Compound; Case; Theory; Remark; Result
bond scission of adsorbed CHCHC that gives CCHC* and H* on ruthenium (0001); -; harmonic transition-state theory on optB88-vdW//rev-vdW-DF2; the same calculation in rev-vdW-DF2 missed its lab check on barriers; "log10 of the forward rate coefficient in s⁻¹ at 200 °C 6.7; log10 of the forward rate coefficient in s⁻¹ at 300 °C 7.9; log10 of the forward rate coefficient in s⁻¹ at 400 °C 8.7; lg(k_rev/s⁻¹) at 300 °C, site-normalised, unit coverages 8.4"
reaction Ir(acac)3* + O* → Ir(CH3C(O)CC(CH3)O)(acac)2* + OH* on Ir(111) precovered with 5.0 O per nm²; 1.61 nm² cell, acac: acetylacetonate; harmonic transition-state theory on r2SCAN+rVV10//rev-vdW-DF2; "the same calculation in rev-vdW-DF2 missed its lab check on clean surfaces' barriers; the barrier may be too high, as the path starts above the reactants' lowest state; may be too fast, as any rise to the separated fragments isn't counted"; "log10 of the forward reaction rate per site in s⁻¹ at unit coverages and 200 °C 1.2; log10 of the forward reaction rate per site in s⁻¹ at unit coverages and 300 °C 3.4; log10 of the forward reaction rate per site in s⁻¹ at unit coverages and 400 °C 5.0"